Simulation summary

1. pristine (001) facet of C54-type TiSi2, surface Si atom (bonded to 2 Si and 4 Ti, and to S of the adsorbate; 0.1 Å below the adsorbate-free surface's top heavy atom) beside adsorbed atomic S, areal coverage of 0.64 per square nanometer: r²SCAN on r²SCAN+rVV10 geometries (remark: the thin slab distorts; the surface is metastable, as it has a lower form) Bader charge of Si (ground state) -0.05 e, Bader charge of Si (with the core hole, counting its charge) -0.81 e